DFT results

r2SCAN with the gap of HSE06, with independent particles predicts that Ge2As2S7 (space group Pna21) has a film's extinction coefficient k at 193 nm of 1.26 and a film's refractive index n at 193 nm of 2.36.

HSE gives Hf7TiO16 (space group P1) a theoretical band gap of 4.90 eV.

r²SCAN predicts that Mg4Zr15O34 (space group P-1) has a formation energy of -3.57 eV per atom.

r2SCAN+rVV10 predicts that KIn2PTe2 (space group P-4m2) has a volume of 32.1 Å³ per atom.

r²SCAN predicts that Mn3Al6C2 (space group I4/mmm) (remark: the magnetic order is undecided) has a net magnetic moment of 0.00 μB per atom.

an optimally tuned hybrid (PBE-based, with a spin-orbit correction) gives MgHfS3 (space group R3c) a theoretical excess of the least direct gap over the band gap, by the optimally tuned hybrid of 0.15 eV.

HSE predicts that SiN2S2O8F6 (space group C2/m) has a theoretical band gap of 3.37 eV.

strained cells' stresses (r2SCAN+rVV10) gives SrPb3Se4 (space group Pm-3m) (temperature: 900, bands: hse06, carriers: electrons, doping: 19) a longitudinal modulus, as AMSET was given it of 91 GPa.

phonons alone in r2SCAN, at 300 K gives ZnTi3N2 (space group P63/mmc) a mean free path of electrons at 300 K in r2SCAN, with any correction for spin-orbit coupling of 5.6 nm and a phonon-limited resistivity at 300 K in r2SCAN, with any correction for spin-orbit coupling of 49.89 μΩ cm.

r2SCAN+rVV10 predicts that B3 magnesium selenide (temperature: 300) has a lattice thermal conductivity along c at 300 K by the Boltzmann equation in r2SCAN of 25.41 W/(m K).

derived from AMSET without the carriers' screening of phonons (r2SCAN's bands fitted to HSE06's, with spin-orbit coupling), and from the phonons' Boltzmann equation (r2SCAN) gives Ru2InGa4Al (space group Pnnm) (temperature: 300) a peak figure of merit with holes at 600 K for the lattice scaled from 300 K of 0.55.

r2SCAN+U gives vanadium monoxide (space group C2/m) a largest atomic moment of 2.15 μB, a magnetisation of 0.00 T and a lead of parallel spins over the best other order of -450 meV per magnetic atom.

HSE gives BaSrLa4Be2O10 (space group P21) a theoretical band gap of 5.29 eV.

r2SCAN+U predicts that Mg8Ni3Mn2O13 (space group P1) has a volume of 9.5 Å³ per atom.

Boltzmann equation in r2SCAN+rVV10 gives hexagonal antiperovskite Ba3SbN (temperature: 300) a mean lattice thermal conductivity at 300 K by the Boltzmann equation in r2SCAN of 1.45 W/(m K), a lattice thermal conductivity in its worst direction at 300 K by the Boltzmann equation in r2SCAN of 0.87 W/(m K), a ratio of the best direction's lattice thermal conductivity to the worst's at 300 K by the Boltzmann equation in r2SCAN of 3.03, a mean width of the phonons, as a share of their frequency, at 300 K by the Boltzmann equation in r2SCAN of 4.62 % and a share of the lattice thermal conductivity that is tunnelling between modes at 300 K by the Boltzmann equation in r2SCAN of 9.16 %.

HSE predicts that La9Bi7O16Se8 (space group Amm2) has a theoretical band gap with spin-orbit coupling of 2.57 eV, a density of 7.66 g/cm³ and an energy above competing phases of 3 meV/atom.

r²SCAN gives thorium sesquicarbide (space group I-43d) a density of 10.56 g/cm³, an energy above competing phases of 22 meV/atom, a cohesive energy of 7.32 eV/atom and a states at Fermi level of 0.37 per eV per atom.

r2SCAN+U gives Rb3MoO4 (space group Pnma) a density of 4.14 g/cm³ and an energy above competing phases of -10 meV/atom.

r2SCAN, for the best-conducting or the mean polarisation predicts that Pt3S2 (space group R-3m) (wavelength: 633, thickness: 10) (remark: above a zero of ε1 at 3.42 eV that is too damped to count) has an energy of the lowest plasmon for the best-conducting or the mean polarisation of 15.58 eV.

r²SCAN predicts that Hf3CuBe2Ge3 (space group P-62m) has a resistivity at 300 K of 20.2 μΩ cm.

r²SCAN predicts that Mg3W2Mo3N10 (space group Cmcm) has a formation energy of -0.68 eV per atom.

HSE predicts that LiLuO2 (space group R-3m) has a formation energy of -2.94 eV per atom.

r²SCAN predicts that Sr2Pd (space group Pnma) has a formation energy of -0.41 eV per atom.

HSEsol predicts that CsHgScSe3 (space group P21/m) has a theoretical band gap of 1.95 eV.